DFT results

Compound & System & Method & Remark & Result \\
\hline
AlN (aluminium nitride) & Zr substituting for Al next to O substituting for N, charge 0, spin 1, about Cs symmetry, nucleus: Al with 4 N at 1.85 to 1.90 Å, 3.33 Å from the atom with the most spin & r2SCAN on HSE06 geometries & the ground state is unsure & quadrupole coupling constant C$_{Q}$(²⁷Al) -3.02 MHz; Voronoi spin population of the atom 0.011 electrons \\
fluorite calcium difluoride & vacancy-mediated Be diffusion on the Ca sublattice, path: the lowest for long-range travel, charge -2 & PBEsol & not checked against measurements & migration energy ΔE$_{m}$ 1.60 eV; migration volume ΔV$_{m}$ = ∂E$_{m}$/∂P 8.9 Å³; lowest slope of migration energy vs. tensile biaxial strain in the (001) plane among hop orientations -160 meV/%; strain derivative of the migration barrier for biaxial strain in the (001) plane (tensile positive), maximum over orientations 23 meV/%; lower limit over orientations of the slope of hopping barrier versus tensile strain, uniaxial loading along [110] -68 meV/%; max. dE_m/dε over orientations (uniaxial stress ∥ [110], tensile ε > 0) 59 meV/% \\
splitting of surface-bound N$_{2}$H$_{4}$ into 2 surface-bound NH$_{2}$ fragments on the (0001) face of ruthenium already carrying 2.0 CH$_{2}$CHCHCH$_{2}$ per square nanometer & surface cell area 1.02 nm² & harmonic transition-state theory on RPBE//rev-vdW-DF2 & - & log10 k$_{f}$(200 °C) in s⁻¹ 10.4; log10 k$_{f}$(300 °C) in s⁻¹ 10.9; log10 k$_{f}$(400 °C) in s⁻¹ 11.2; log₁₀(k_−1/s⁻¹), reverse step, per site with θ = 1 for each reacting adsorbate, T = 300 °C -5.5 \\
reaction MoCp(CO)2(NO)* → Mo(CO)2(NO)* + (Cp)* on Mo(110) precovered with 4.6 NH per nm² & surface cell area 1.75 nm² & rev-vdW-DF2 & the barrier may be far too high, as the path may not begin at the reactant's lowest pose; DFT didn't follow the whole path & molybdenum-carbon distance in the activated complex (bond being broken) 2.42 Å; transition-state imaginary-mode wavenumber with immobile slab atoms, sign dropped 75 cm-1; net Bader charge of the adsorbate at the transition state -3.00 e; ZPE correction to E$_{a}$,fwd -0.12 eV \\
wet-etch step in which H$_{3}$PO$_{4}$ in water breaks the Sn-O bond of the SnO$_{2}$ cluster model Sn(OH)$_{3}$-OSn(OH)$_{3}$ & 4 extra explicit H2O, [etchant] = 1 M, incoming ligand coordinates to the metal first & LC-ωPBE-D3(BJ)/SMD//B3LYP-D4 & this method missed its lab check; the change with temperature is unreliable; rough, as its top isn't a saddle; the metal has fewer neighbors than in many solids, so may react far more easily than its film; the metal may hold too few waters; ωB97M-V's barriers on metals are below measured ones; forms with a further bridge, which can be much lower, were left out & log10 of the per-bond transition state theory rate in s⁻¹ at 80 °C in 1 M etchant 6.8; log10 of the per-bond transition state theory rate in s⁻¹ at 160 °C in 1 M etchant 8.1 \\
wurtzite-type AlN with zinc substituted on 8.33% and zirconium on 8.33% of the cation sites & (0001) film, biaxial strain ε = +1%, one Al$_{40}$Zn$_{4}$Zr$_{4}$N$_{48}$ quasirandom cell, lowest-lying unconstrained +P to −P path found, 48 f.u. & HSE06 on r2SCAN+rVV10 geometries & not checked against measurements & polarization switching barrier 78.2 meV per formula unit \\
reaction TaHCp2* → TaH(Cp)* + (Cp)* on N-terminated ε-TaN(10-11) & - & harmonic transition-state theory on r2SCAN+rVV10//rev-vdW-DF2 & the same calculation in rev-vdW-DF2 missed its lab check on barriers; an adsorbate's ring lies on the surface, and has nearly left its metal & log10 k$_{f}$(200 °C) in s⁻¹ 5.9; log10 k$_{f}$(300 °C) in s⁻¹ 7.1; log10 k$_{f}$(400 °C) in s⁻¹ 8.0 \\
an extra Ca atom in amorphous Al3O3N & charge 0, mean over cells' lowest sites & DD-PBE0 on r2SCAN geometries & not checked against measurements; a learned potential made the glass & solution energy (atomic Ca reference) -1.71 eV \\